compound	system	theory	remark	log10(k1/s⁻¹), forward step, T = 200 °C	log10(k1/s⁻¹), forward step, T = 300 °C	log10(k1/s⁻¹), forward step, T = 400 °C
reaction Ru(acac)2(CO)2* → Ru(acac)(CO)2* + acac* on Ru(0001) precovered with 1.3 acac per nm²	1.59 nm² cell, acac: acetylacetonate	harmonic transition-state theory on rev-vdW-DF2	this method missed its lab check on clean surfaces' barriers; the barrier may be too high, as the path starts above the reactants' lowest state; the saddle is mainly another motion than the bond's breaking; may be too fast, as any rise to the separated fragments isn't counted	1.8	3.9	5.4
the reaction MoCl* → Mo* + Cl* on Mo(321) precovered with 7.2 Cl per nm²	1.11 nm² cell	harmonic transition-state theory on RPBE//rev-vdW-DF2	the layer rearranges into a higher form than its reference, and a lower one may exist; an adsorbed state may be short-lived; the barrier may be far too high, as the path may not begin at the reactant's lowest pose; the saddle has no imaginary mode on a rigid slab; may be too fast, as any rise to the separated fragments isn't counted	-0.1	2.2	3.7